G0W0 with the Bethe-Salpeter equation (from r2SCAN) gives MgAl2O4 spinel (Fd-3m) a computed optical gap E<sub>opt</sub> from G_0W_0 plus the Bethe-Salpeter equation of 8.20 eV, a lowest G₀W₀-BSE excitation energy at Q = 0 of 8.20 eV and a computed excitonic binding energy entering the optical bandgap of 0.57 eV.